We ran r2SCAN on a P_O center in beta-gallium sesquioxide (O site, CN = 3 (Ga), d_avg = 1.87 Å, M = 1 μB (q = +2), 0 μB (q = +1), metastable at q = +2) (remark: one charge is never the lowest (negative U); from an extrapolated curve; such values missed their lab check) and found that its E(q = +2, R_eq of q = +1) − E(q = +2, R_eq of q = +2) is 0.81 eV and its Huang–Rhys factor in charge state +2, starting from the geometry of charge state +1 is 21.

We ran r2SCAN on As_Si–Hᵢ in 4H-carborundum (at the k site of the Si sublattice, magnetization 1 μB (charge state +1) and 0 μB (charge state 0), metastable geometry in charge state 0) (remark: one charge is never the lowest (negative U); such values missed their lab check) and found that its E(q = +1, R_eq of q = 0) − E(q = +1, R_eq of q = +1) is 0.58 eV, its Huang–Rhys factor in charge state +1, starting from the geometry of charge state 0 is 11, its effective mode energy in charge state +1, one-dimensional +1/0 configuration coordinate is 47 meV, its E(q = 0, R_eq of q = +1) − E(q = 0, R_eq of q = 0) is 0.58 eV, its Huang–Rhys factor in charge state 0, starting from the geometry of charge state +1 is 11 and its effective mode energy in charge state 0, one-dimensional +1/0 configuration coordinate is 49 meV.